DFT results

## C interstitial near the Al₂O₃/4H-SiC(0001) interface, 3.1 Å into the amorphous Al₂O₃ from interface 1, the Si face, (0001), of 4H-SiC against Al₂O₃, bonded to 1 Al + 2 O at charge +2, bonded to 4 Al at charge -4
TASK results
remark: one site in one model; a metastable level in HSE06; its depth differs with its charge; the same calculation in HSE06 missed its lab check
transition level above valence band of 4H-SiC (+2/+1): 0.72 eV
transition level above valence band of 4H-SiC (+1/0): 0.43 eV